PBEsol on HSE06 geometries predicts that Os on In's site in bixbyite In2O3 (Ia-3) (charge +2, spin 3/2, on the In site with 6 O at a mean 2.18 Å, about S6 symmetry, nucleus: In with 6 O at 2.10 to 2.33 Å, 3.37 Å from the atom with the most spin, mean of 6 alike) has an e²Qq/h of ¹¹⁵In of 169 MHz and a local spin population from Voronoi analysis of 0.018 electrons.